Formula & Space group & System & Functional & Remark & Result \\
\hline
monoclinic HfO₂(-111) with hydroxyl coverages of 2.3 OH/nm² (terminal) and 2.3 OH/nm² (bridging) & - & reaction O-H* + HfCp(NMe2)3 → O-Hf(C5H5)(NMe2)2* + HNMe2 (first ligand exchange), 1.31 nm² cell & RPBE//r2SCAN+rVV10 & r2SCAN+rVV10 missed its lab check on barriers; a barrierless path may exist; a higher saddle may lie on the way; a lower path may exist; other bonds change too & reverse barrier height with respect to the products in their adsorbed state 1.17 eV \\
Ga_Cu in Cu(111) (site depth 2.1 Å) & - & - & rev-vdW-DF2 & - & Δz of Ga from the topmost clean-surface atoms (positive outward) -2.05 Å; Ga offset from the lattice site 0.01 Å; d_min(Ga–Cu) 2.57 Å; net Bader charge of Ga 0.29 e; maximum relaxation distance of any host atom 0.05 Å \\
amorphous SiO₂ surface carrying 4.1 × 10¹⁴ OH/cm² & - & band of the Si-O stretch of OH bonded to Si (mixed with the motion of the slab's own bonds; the higher in wavenumber of 2 such; one mode per cell) at the reacting site before the step O-H* + SiH2I2 → O-SiH2I* + HI, 1.5 nm² cell & PBEsol & not checked against measurements; one small patch, and a learned potential made the glass & IR intensity per cell from the dynamic dipole normal to the surface 52 km/mol \\
gaseous BiPh2 & - & name: diphenylbismuth & binary-encounter-Bethe (BEB) theory on Hartree-Fock orbitals with an ωB97M-V threshold & not checked against measurements & 8 eV total electron ionisation (EI) cross-section 0.303 Å²; 10 eV total electron ionisation (EI) cross-section 1.05 Å²; 12 eV total electron ionisation (EI) cross-section 3.15 Å²; 15 eV total electron ionisation (EI) cross-section 6.48 Å²; 20 eV total electron ionisation (EI) cross-section 12.5 Å²; 30 eV total electron ionisation (EI) cross-section 21.3 Å² \\
surface decomposition of TaI₅* to TaI₄* + I* on the Si termination of TaSi₂(10-12) & - & - & harmonic transition-state theory on r2SCAN+rVV10//rev-vdW-DF2 & the same calculation in rev-vdW-DF2 missed its lab check on barriers; the saddle has no imaginary mode on a rigid slab; the saddle is mainly another motion than the bond's breaking; further bonds break past the saddle & log10 of the forward rate coefficient in s⁻¹ at 200 °C 10.9; log10 of the forward rate coefficient in s⁻¹ at 300 °C 11.2; log10 of the forward rate coefficient in s⁻¹ at 400 °C 11.4; log10 of the reactive sticking coefficient at 300 °C 0.0 \\
wurtzite AlN & - & S incorporated on the N sublattice, charge +1, no free-carrier scattering, 1e20 defects/cm³ & r2SCAN + T-matrix and Boltzmann transport & this method missed its lab check on dopants that give free carriers; the defect's scattering is probably a little low & lattice thermal conductivity perpendicular to the c axis at room temperature 200 W m-1 K-1; phonon thermal conductivity parallel to the c-axis at room temperature 187 W m-1 K-1 \\
isolated neutral Zn–Re atom pair & - & lowest electronic state found, spin-unrestricted & scalar-relativistic r2SCAN & - & net number of unpaired spins at a separation of 0.35 Å 1; net number of unpaired spins at a separation of 0.4 Å 1; net number of unpaired spins at a separation of 0.45 Å 1; net number of unpaired spins at a separation of 0.5 Å 1; net number of unpaired spins at a separation of 0.6 Å 1; net number of unpaired spins at a separation of 0.7 Å 1 \\
GaN:Te (P63mc, [Te] = 2.7×10²¹ cm⁻³, 6.25% of N sites) & - & periodic array of neutral dopants, at the undoped r2SCAN lattice, no spin-orbit coupling & LAK on r2SCAN geometries & not checked against measurements; its carriers are neither clearly free nor bound; the valence band edge is ill-defined & mean energy of the Te p level in the valence band (above the valence band edge) -0.15 eV; bottom of the Te p level in the valence band (above the valence band edge) -0.34 eV; top of the Te p level in the valence band (above the valence band edge) 0.03 eV; filling of the Te p level in the valence band 100 %; share on Te of the Te p level in the valence band 31 % \\
amorphous Na2Si2O5 & - & reaction Si-O + H2O → Si-OH + H-O of one molecule with one Si-O bond, at one 1.63 Å bond picked as typical, with the attacked Si bonded to 4 O, and the leaving O to 2 Si and 1 Na at angles of 117° and 122° to the bond & r2SCAN+rVV10 & a learned potential made the glass; other bonds change too; the highest of 2 saddles; rough, as the saddle's unstable mode wasn't resolved; a higher saddle may lie on the way & change in zero-point energy from the isolated gas molecule and empty glass to the transition state 0.09 eV \\
bare Ru(0001) & - & etch step XeF2(g) → F (on 3 Ru) + XeF (on 2 Ru) (XeF2 breaking its Xe-F bond), 1.01 nm² cell & rev-vdW-DF2//r2SCAN+rVV10 & not checked against measurements & E(product) − E(separated reactants) -2.47 eV \\
heavily In-doped Si₃Ge (P-4m2) with 2.08% substitution on the Ge sublattice (2.5×10²⁰ cm⁻³) & - & ordered alloy, periodic array of neutral dopants, at the undoped r2SCAN lattice, no spin-orbit coupling & TASK on r2SCAN geometries & not checked against measurements & doping-induced shift of the lowest sublevel of the split valence band edge -0.250 eV; lowest-sublevel spectral weight of the split valence band edge E_v 16 %; energy shift upon doping of the second-lowest component of the split valence band maximum 0.106 eV; Bloch spectral weight of the second level of the split VBM in order of increasing energy 82 % \\
C2 adsorbed on the N termination of epsilon-TaN(10-11) & - & - & rev-vdW-DF2 & - & shortest adsorbate-to-substrate C–Ta bond distance 2.14 Å; adsorbate C–C bond length 1.31 Å \\
BeO & P63mc & I1 stacking fault on (0001), under 2% tensile biaxial strain in the plane & LDA on r2SCAN geometries & not checked against measurements & fault energy per unit area 44.0 mJ/m² \\
gas-phase reaction HfBr(NMe2)3 → HfBr(NMe2)2 + NMe2 & - & - & a collision-limit estimate on r2SCAN-D4//PBE0-D3(BJ) & not checked against measurements & upper-bound log10 k(p→∞) at 200 °C, with k in s⁻¹ -21.1; upper-bound log10 k(p→∞) at 300 °C, with k in s⁻¹ -13.9; upper-bound log10 k(p→∞) at 400 °C, with k in s⁻¹ -8.8 \\
boron-doped wurtzite GaN (16.7% of cation sites) & - & (0001) film at +1% biaxial strain, one quasi-random Ga40B8N48 cell, uniform polarization reversal through the layered hexagonal structure & r2SCAN+rVV10 & - & half the switched polarization along c 139.9 μC cm⁻²; mean anion displacement between the two polarization states, relative to the cations 1.214 Å; average dynamical charge per anion along the switching path -2.99 e \\
Si₃₆N₂₂C₂₈H₅₄ model of a-SiCN:H at 39 at% H & - & reaction Si-N + NH3 → Si-NH2 + H-N of one molecule with one Si-N bond, at one 1.77 Å bond picked for a low transition state, with the attacked Si bonded to 3 N and 1 C, and the leaving N to 3 Si at angles of 118° and 122° to the bond & transition-state theory on r2SCAN+rVV10 & not checked against measurements; the glass is a bond-switching model; rough, as the saddle's unstable mode wasn't resolved; no tunnelling or back reaction & decadic logarithm of the kinetic prefactor in s⁻¹ with the zero-point vibrational term at 900 °C 8.8 \\